DFT results

| Formula | Symmetry | System | Theory | Remark | Ionization potential [eV] | observed |
|---|---|---|---|---|---|---|
| In3AsSb2 | Imm2 | (010) surface, 13.5 Å film | rSCAN | - | 4.86 | - |
| Al2GeSiO7(010) surface | Cm | 3.9 Å film | HSE06@PBE | - | 7.10 | - |
| ZrO2 | Pca21 | (100) surface, 10.5 Å film | HSE06@PBE | - | 8.54 | - |
| ilmenite MgTiO3(0001) surface | - | 13.9 Å film | PBEsol | - | 5.93 | - |
| ordered Ga0.5Al0.5N(11-20) surface | P3m1 | 9.4 Å film | PBEsol | - | 5.87 | - |
| zinc-blende AlP(110) surface | - | 15.6 Å film | TPSS | - | 5.79 | - |
| WMoS3Se | Pm | free-standing 2D crystal, 1 layer | PBE+D3(BJ) | doubtful | 5.84 | - |
| Janus SnSSe | - | free-standing 2D crystal, 4 layers | PBE+D3 | doubtful | 6.38 | - |
| stishovite (SiO2) | - | (110) slab, 14.8 Å film | PBE | - | 7.87 | SiO2 (amorphous): ionisation energy 9.4 eV |
| CaH4CdO4 | P2/m | sheet, 1 layer | PBE+D3(BJ) | - | 4.56 | - |
| Si3Ge2Sn(11-20) surface | P3m1 | 4.0 Å film, hydrogen-capped | r2SCAN | - | 5.15 | - |
| Ge2Si(001) surface | C2/c | 6.5 Å film, hydrogen-capped | HSE06@PBE | - | 5.02 | - |